{"compound": "parallel bilayer of H-WTe2 with its upper layer shifted 5/12 of the cell's long diagonal from AbA AbA stacking", "system": "sites lettered from the bottom, anions in capitals, AbA BcB is at 1/3", "method": "r²SCAN+rVV10", "remark": "not checked against measurements", "total energy referenced to the AbA BcB-stacked structure [meV per unit cell]": 10.24, "vdW gap d_vdW (atomic plane to atomic plane) [Å]": 3.666, "dipole potential step (upper vacuum relative to lower vacuum) [mV]": -31.8}
{"compound": "hafnon (HfSiO₄)", "system": "silicon-on-hafnium antisite next to boron incorporated on the silicon sublattice, charge -1, Cs symmetry, local vibrational mode: the highest of 3, mostly of atoms other than the defect's B, in a phonon gap", "method": "r²SCAN", "remark": "its lab check passed, but had no case like this", "harmonic wavenumber ν̃ [1/cm]": 846, "harmonic vibrational frequency (96-site supercell, single k-point) [1/cm]": 849, "harmonic local-mode frequency with boron-10 substituted for the defect's boron-11 atom [1/cm]": 850, "harmonic LVM frequency with one ¹⁶O located 1.57 Å from the defect B replaced by ¹⁸O [1/cm]": 817}
{"compound": "Si–Ge bond cleavage in SiH(OH)₂-GeH₃ (SiGe cluster model) by OH⁻ and N(CH₃)₄⁺ in aqueous solution", "system": "3 additional explicit water molecules, 1 M preassociated etchant, associative pathway", "method": "PBE0-D3(BJ)/SMD//B3LYP-D4", "remark": "this method missed its lab check; in ωB97M-V/SMD it lies below a neighboring minimum, so is no barrier from that side", "ΔG of TS2 vs. separated reactants (Si–Ge cleavage, 25 °C) [kJ/mol]": -0.2}
{"compound": "amorphous Ta₃N₅ network", "system": "one He atom", "method": "r²SCAN+rVV10", "remark": "not checked against measurements; a learned potential made the glass; in some cells counted from a lower form of the glass", "median percolation barrier for diffusion through 5 glass cells, each measured from its deepest site [eV]": 1.64, "activation energy for diffusion with ZPE correction (peak of the most favourable route through the glass, measured from the lowest-energy site, median across 5 cells) [eV]": 1.68}